Q: What does r2SCAN+D3(BJ) give for the ZnP<sub>2</sub> (100) surface (No. 33) (18.4 Å thin film)?
A: The E<sub>surf</sub> is 0.80 J/m^2.

Q: What does MACE-MPA-0 (machine-learned potential) give for the (110) surface of Rh4Cu (I4/m) (4.2 Å film)?
A: The E<sub>surf</sub> is 2.35 J/m^2.